First-principles data

- Ce-doped ZnO (P63mc, 2.08% of Zn sites substituted, 8.8×10²⁰ cm⁻³), neutral-dopant supercell, cell held at the pristine r2SCAN lattice, mirror-only site symmetry, spin-orbit coupling omitted: LAK on r²SCAN geometries (remark: not checked against measurements; another form is close in energy, and other methods may prefer it; the relaxation didn't fully converge) Fermi level relative to the conduction band minimum 0.995 eV
- InGaZnO4 (R3m) containing 1.4×10²¹ cm⁻³ of Sb_Zn defects (11.1% of Zn sites), crystal with separate Ga and Zn layers, neutral dopants in a periodic supercell, undoped r2SCAN lattice parameters, C_s site symmetry, without SOC: HSE06 on r²SCAN geometries (remark: not checked against measurements; another form is close in energy, and other methods may prefer it) E_F − E_C (rigid-band approximation, undoped host at the same electron concentration) 1.329 eV, DOS(E_F) of the pristine host under equivalent rigid-band electron doping 2e+21 per eV per cm³
- F-43m AlAs containing 6.8×10²⁰ cm⁻³ of S_As defects (3.12% of As sites), periodically repeated neutral dopants, lattice constants fixed at the undoped r2SCAN values, no SOC: HSE06 on r²SCAN geometries (remark: not checked against measurements) Fermi level relative to the conduction band minimum 0.334 eV
- Si-substituted γ-InSe (R3m, 6.25% Si on the In site, 1.1×10²¹ cm⁻³), bulk layered crystal, periodic neutral dopants, site beside 3 Se and 1 In (upper half of its layer, along z), undoped r2SCAN+rVV10 lattice, site symmetry 3m, no SOC: HSE06 on r²SCAN+rVV10 geometries (remark: not checked against measurements; another form is close in energy, and other methods may prefer it; the sampled k-points may miss some valleys) penetration of the Fermi level into the conduction band of the impurity-free host with as many electrons in a uniform positive background 0.896 eV
- MgZnO2 (Pmc21) with 12.5% of the Mg sites occupied by Si (2.6×10²¹ cm⁻³), periodically doped ordered alloy, neutral impurities, r2SCAN cell parameters from before doping, excluding SOC: TASK on r²SCAN geometries (remark: not checked against measurements) penetration of the Fermi level into the conduction band of the impurity-free host with as many electrons in a uniform positive background 2.185 eV
- Cl_S-doped wurtzite CdS (P63mc, 6.25% of S sites, 1.2×10²¹ cm⁻³), periodic dopant array, charge state q = 0, cell fixed to the undoped r2SCAN+rVV10 lattice, no SOC: r2SCAN (remark: not checked against measurements) E_F − E_C (rigid-band approximation, undoped host at the same electron concentration) 1.348 eV, DOS(E_F) of the pristine host under equivalent rigid-band electron doping 2.3e+21 per eV per cm³
- MgZnO2 (Pmc21) with 6.25% of the Mg sites occupied by Ta (1.3×10²¹ cm⁻³), ordered alloy, periodic array of neutral dopants, at the undoped r2SCAN lattice, site symmetry 1, no spin-orbit coupling: HSE06 on r²SCAN geometries (remark: not checked against measurements; another form is close in energy, and other methods may prefer it) E_F − E_C (rigid-band approximation, undoped host at the same electron concentration) 1.103 eV, DOS(E_F) of the pristine host under equivalent rigid-band electron doping 2.2e+21 per eV per cm³
- GaN (P63mc) with Zr on 2.78% of the Ga sites (1.2×10²¹ cm⁻³), periodic array of neutral dopants, at the undoped r2SCAN lattice, no spin-orbit coupling: HSE06 on r²SCAN geometries (remark: not checked against measurements) penetration of the Fermi level into the conduction band of the impurity-free host with as many electrons in a uniform positive background 1.370 eV
- R3m-phase InGaZnO4 doped on the Zn site at V/(V + Zn) = 11.1 at.% (1.4×10²¹ V atoms/cm³), crystal with separate Ga and Zn layers, neutral dopants in a periodic supercell, undoped r2SCAN lattice parameters, without SOC: HSE06 on r²SCAN geometries (remark: not checked against measurements) Fermi level relative to the conduction band minimum 1.338 eV